DFT results

1. In₂GaSe₄, 2D sheet, two monolayers stacked with a 180° twist, selenium above indium: PBE+D3(BJ) unit-cell parameter a 4.089 Å, mean nearest-neighbour distance 2.582 Å, height difference Δz between the highest and lowest atoms 23.48 Å, centre-to-centre interlayer spacing 13.21 Å